Simulation summary

hexagonal yttria (P-3m1), C_O defect, crystallographic site 1a located at 0, 0, 0 | r2SCAN with HSE06 band edges (remark: further charges may be stable) | PL band width W(300 K) for electron capture by the 0 state: 0.59 eV
Bi6SeO12 (R-3), interstitial O | r2SCAN with HSE06 band edges (remark: further charges may be stable) | PL band width W(300 K) for electron capture by the 0 state: 0.57 eV
tin disulfide (SnS2) (R-3m), N_S defect, 6c site (0, 0, 0.14) | r2SCAN+rVV10 with HSE06 band edges | emission bandwidth at 300 K for hole capture by a center of charge -1: 0.42 eV
Cu2Sr4O7 (P21/c), Va_O defect, at (0.0, 0.51, 0.77) on a 4e lattice site | r2SCAN with HSE06 band edges (remark: further charges may be stable) | emission bandwidth at 300 K for hole capture by a center of charge 0: 0.32 eV